Calculated properties

When the BP(001)–Zr₂Ag interface is calculated with r2SCAN with HSE06 band edges (remark: this method failed its lab check), the n-SBH is 0.85 eV and the p-SBH is 1.09 eV.
When the Ge(111)–VP interface is calculated with r2SCAN with HSE06 band edges (remark: this method failed its lab check), the n-SBH is 0.79 eV and the p-SBH is -0.13 eV.
We ran r2SCAN with HSE06 band edges on the AlN(101̄0)–VRh interface (remark: this method failed its lab check) and found that its n-SBH is 2.74 eV and its p-SBH is 2.87 eV.
We ran r2SCAN+rVV10 with HSE06 band edges on MgO(110) (rock salt structure) covered by Pt(001) and found that its n-SBH is 3.65 eV.
We ran r2SCAN+rVV10 with HSE06 band edges on a cubic CoSi(110)/tetragonal CuAlTe₂(110) Schottky contact (remark: this method failed a lab check: a barrier's change between two metals on one substrate) and found that its n-SBH is 1.45 eV and its p-SBH is 0.66 eV.
We ran r2SCAN with HSE06 band edges on the α-Ga₂O₃(0001)–Cr interface (remark: this method failed its lab check) and found that its n-SBH is 0.39 eV and its p-SBH is 4.24 eV.
When MgTiO₃(0001) (ilmenite structure) covered by W(110) is calculated with r2SCAN+rVV10 with HSE06 band edges, the n-SBH is 0.50 eV.
When a cubic ZrIr₃(110)/orthorhombic GdScO₃(100) Schottky contact is calculated with r2SCAN+rVV10 with HSE06 band edges (remark: this method failed a lab check: a barrier's change between two metals on one substrate; 4f levels left out), the n-SBH is 2.72 eV and the p-SBH is 3.56 eV.
When the Lu₀.₆Si₀.₄O₁.₇/4H-SiC heterojunction is calculated with r2SCAN with hybrid band edges (remark: a learned potential made the glass; this method failed a lab check: barrier for electrons), the conduction band offset (Lu₀.₆Si₀.₄O₁.₇ relative to 4H-SiC) is 1.35 eV.
We ran r2SCAN+rVV10 with HSE06 band edges on an orthorhombic Pd₃Te₂(010)/cubic BaSnO₃(110) Schottky contact (remark: this method failed a lab check: a barrier's change between two metals on one substrate) and found that its n-SBH is -0.05 eV and its p-SBH is 2.64 eV.
When the H-terminated diamond(111)–Mo₃Si interface is calculated with r2SCAN with HSE06 band edges (remark: this method failed its lab check), the n-SBH is 4.74 eV and the p-SBH is 0.55 eV.
When the Si(111)–Zr₃Si₂ interface, with O segregated at the interface is calculated with r2SCAN with HSE06 band edges (remark: this method failed its lab check), the n-SBH is 0.32 eV and the p-SBH is 0.80 eV.